Computed values

DFT-r2SCAN predicts that an O atom (bonded to 3 In; 3.07 Å from the defect) at an O vacancy holding one H (charge -1; as H on metal; the missing O was bonded to 2 In and 1 Ga; nearest metals In at 1.6 Å, Ga at 1.8 Å, In at 2.2 Å, In at 3.5 Å and In at 3.5 Å) in amorphous InGaO_x (In/Ga = 2/1) (remark: not checked against measurements; a learned potential made the glass; it may ionize in a larger cell; metals trap two of the electrons, and in HSE06 such forms are almost never as stable as charge +1; without the cell's charged background, about 0.2 eV higher per unit of positive charge; with the core hole its sign may differ) has an initial-state contribution to the O 1s binding energy shift from the average over O atoms in the defect-free film of -0.36 eV and an initial-state contribution to the O 1s binding energy shift, referenced to the same atom with no defect present of 0.04 eV.
DFT-r2SCAN gives an O atom (bonded to 1 Ga and 2 Zn; 3.87 Å from the defect) at an O vacancy holding one H (charge -1; as H on metal; the missing O was bonded to 1 Ga and 2 Zn; nearest metals Zn at 1.4 Å, Ga at 1.6 Å, Zn at 2.3 Å, Zn at 3.2 Å and Zn at 3.3 Å) in amorphous Ga-Zn oxide (Ga:Zn = 1:2) (remark: not checked against measurements; a learned potential made the glass; metals trap two of the electrons, and in HSE06 such forms are almost never as stable as charge +1; without the cell's charged background, about 0.2 eV higher per unit of positive charge; with the core hole its sign may differ) an initial-state contribution to the O 1s binding energy shift from the average over O atoms in the defect-free film of -0.42 eV and an initial-state contribution to the O 1s binding energy shift, referenced to the same atom with no defect present of -0.04 eV.